Formula & Symmetry & System & Functional & Remark & Surface energy σ [J/m2] \\
\hline
Np2Se5 & P4_2/nmc, #137 & (001) face, film 15.5 angstroms in thickness & PBEsol & - & 0.5 \\
CoNiSi2 & P2_1, #4 & (100) face, film 13.2 angstroms in thickness & PET-OMat-S (machine-learned potential) & - & 1.7 \\
Y2PdGe & Amm2 & (010) surface, 5.8 Å film & MACE-MPA-0 (machine-learned potential) & - & 1.2 \\
BaV2CoO8 & P-3 & (10-10) surface, 13.4 Å film & r2SCAN+rVV10 & doubtful: the cells may be in different spin or electronic states, so their differences needn't come from the stated change & 0.3 \\
Ir2CoGe4 & C2/m & (110) surface, 9.8 Å film & BEEF-vdW & doubtful: it includes the strain energy of another functional's geometry & 1.4 \\
AgCuOTe & P4/nmm, #129 & (100) face, film 5.6 angstroms in thickness & MACE-MPA-0 (machine-learned potential) & - & 0.3 \\
BiCa2OSbSr2 & I4mm, #107 & (100) face, film 11.9 angstroms in thickness & HSE06 & doubtful: it includes the strain energy of another functional's geometry & 0.9 \\
CaCu4Zn4 & I4/m, #87 & (101) face, film 15.1 angstroms in thickness & r2SCAN+D3(BJ) & - & 1.6 \\